When a La substitutional on Zr neighboring a Hf substitutional on Zr (LaZr–HfZr) in monoclinic zirconium dioxide (charge -1, atom: O with 2 Zr at 2.13 to 2.20 Å, 1 Hf at 2.14 Å and 1 La at 2.33 Å, 2.1 Å from the defect) is calculated with HSE06 ΔSCF on r2SCAN geometries (remark: such values missed their lab check), the core-level O 1s binding-energy shift (relative to the same site in the perfect crystal) is -0.27 eV and the core-level O 1s binding-energy shift (relative to the mean over O's sites in the perfect crystal) is -0.02 eV. When an O atom (of a hydroxyl; neighbours In at 2.14 Å (which has 5 O), Zn at 2.21 Å (4 O), In at 2.27 Å (6 O); H at 0.984 Å; 0.98 Å from the defect) at interstitial H (charge -1; as a hydroxyl; nearest metals In at 2.4 Å, Ga at 2.5 Å, In at 2.5 Å, In at 2.6 Å and Zn at 2.7 Å) in amorphous oxide with a metal composition of In:Ga:Zn = 4:1:1 is calculated with HSE06 on r2SCAN geometries (remark: such values missed their lab check; a learned potential made the glass; it may ionize in a larger cell; metals trap two of the electrons, and in HSE06 such forms are almost never as stable as charge +1; includes a lasting rearrangement of the glass), the quadrupole coupling C_Q of ¹⁷O is -5.29 MHz and the field-gradient asymmetry η is 0.71. When Si on Ge's site next to a vacancy of Ge in diamond-cubic Ge (Fd-3m) (net spin 2 μB at charge -2 and 1 μB at charge -3) is calculated with HSE06 (remark: the spin is unsure; the pair isn't bound at some charges; depends on the cell's size; such barriers missed their lab check, and real ones can be far lower), the Marcus capture barrier (electron capture at charge -2) is 0.10 eV. We ran harmonic transition-state theory on rev-vdW-DF2 on the reaction H$_{2}$* → 2 H* on I-precovered (4.9 nm⁻²), Al/Ir-terminated IrAl(110) (1.02 nm² cell) (remark: this method missed its lab check on clean surfaces' barriers; it may split as it lands) and found that its log10 of the forward rate constant in s⁻¹ (200 °C) is -0.4, its log10 of the forward rate constant in s⁻¹ (300 °C) is 1.4 and its log10 of the forward rate constant in s⁻¹ (400 °C) is 2.7.